Calculated properties

| formula | space group | case | method | energy of formation [eV per atom] | experiment |
|---|---|---|---|---|---|
| V2AuCu | P4mm | - | PET-MAD-S 1.6 (machine-learned potential) | 0.0 | - |
| InGa4As5 | I-4m2 | - | PBEsol | -0.3 | - |
| TiN (titanium mononitride) | P-6m2 | - | TPSS | -1.5 | TiN (NaCl type, Fm-3m): formation enthalpy -336.8 kJ/mol (298 K) |
| CdSc2O4 | P-42m | - | LDA | -2.8 | - |
| Y6Al2N | Fm-3m | - | optB88-vdW | -0.7 | - |
| Ti3TaN2 | Imm2 | - | PET-OMat-S (machine-learned potential) | -1.2 | - |
| HfTiMo2N4 | P2/m | - | PET-MAD-S 1.6 (machine-learned potential) | -1.1 | - |
| ZrGaSi2 | I4/mmm | - | HSE06 | -0.3 | - |
| BaGeF4 | Amm2 | - | SG4 | -2.9 | - |
| Al2SbAs | P-4m2 | 3/3 superlattice | r2SCAN | -0.4 | - |
| SrAg2Zn | R3m | - | vdW-DF-cx | -0.2 | - |
| Al4N3P | P-43m | - | r2SCAN+D3(BJ)-ATM | -1.1 | - |